DFT results

According to DFT (r2SCAN), ScPtCu in Cmcm has a nearest-neighbour Sc–Cu distance of 2.68 Å and a nearest-neighbour Pt–Cu distance of 2.73 Å. According to DFT (r2SCAN), Dy2Pd2Pb in P4/mbm has a DOS at the Fermi level (SOC included) of 0.52 per eV per atom. According to DFT (r2SCAN), LaMg2 in P6/mmm has a σ_abs/V for a small spherical nanoparticle in water at λ = 400–700 nm of 19 μm²/μm³ and a σ_abs/V for a small spherical nanoparticle in water at λ = 700–1350 nm of 4.6 μm²/μm³. According to DFT (r2SCAN), K2ZrV2O8 in P-3 has an E above hull of 13 meV per atom, an energy of cohesion of 5.84 eV per atom and a ρ of 2.85 g/cm³. According to DFT (r2SCAN), Sc5HfRh4 in P4/mmm has a relative change in magnetic moment per unit volumetric strain, (dM/M)/(dV/V) of 3.99 and a bulk modulus under hydrostatic loading of 124 GPa. At the DFT (r2SCAN) level, CaPdPtIn in F-43m shows a L* of 83, a CIE a* of 4, a CIELAB b* (+ yellow, − blue) of 17 and a C* value in CIELAB color space of 17. At the DFT (r2SCAN) level, FeCoRhPt in I-4m2 shows a reflectance at 450 nm of 64 %, a reflectance at 550 nm of 63 %, a reflectance at 633 nm of 62 % and a reflectance at 650 nm of 61 %. At the r2SCAN+rVV10 level, DyHIBr in R3m shows an electron effective mass m_n* (density of states) of 4.4 m₀, an effective conduction band density of states (300 K) of 2.3e+20 per cm³, an energy separation to the next conduction band of 0.43 eV, a m_h* of 0.98 m₀, a valence-band density-of-states effective mass of 2.3 m₀ and an effective DOS N_v (T = 300 K) of 8.5e+19 per cm³. At the DFT (r2SCAN) level, MoNi4Cu2 in Cmmm shows a Mo-site V_zz of -5.22 ×10²¹ V/m², an EFG asymmetry (Mo) of 0.65, a Mo NQCC (absolute value) of 2.78 MHz, a max. NQR freq. (Mo) of 0.779 MHz, a Cu-site V_zz of 1.43 ×10²¹ V/m² and an EFG asymmetry (Cu) of 0.15. At the DFT (r2SCAN) level, ZrNiIn in P-62m shows an avg. Bader vol. (Zr) of 15.1 Å^3, an avg. Bader vol. (Ni) of 17.6 Å^3 and an avg. Bader vol. (In) of 20.3 Å^3. At the r2SCAN+rVV10 level, K2SeBr2Cl4 in I4/mmm shows a heat of formation of -1.24 eV per atom. At the DFT (r2SCAN) level, Sr2Pd4Sn3 in Cmce shows a Bader partial charge averaged over Sr sites of 1.36 e, a Bader partial charge averaged over Pd sites of -0.77 e and a Bader partial charge averaged over Sn sites of 0.12 e. At the DFT (r2SCAN) level, Y2RhAu in Amm2 shows a DOS at the Fermi level (SOC included) of 0.63 per eV per atom. At the DFT (r2SCAN) level, Ti3TaNi12 in P4/mmm shows an ε_2^inter(3 eV) of 25 and an ε_2^inter(5 eV) of 7.4. At the DFT (r2SCAN) level, La2Pd21Si6 in Fm-3m shows a reflectance at 450 nm of 47 %, a reflectance at 550 nm of 56 %, a reflectance at 633 nm of 59 % and a reflectance at 650 nm of 58 %. According to DFT (r2SCAN), Sc2MnAl3 in R-3m has an avg. Bader vol. (Sc) of 12.6 Å^3, an avg. Bader vol. (Mn) of 21.1 Å^3 and an avg. Bader vol. (Al) of 20.0 Å^3.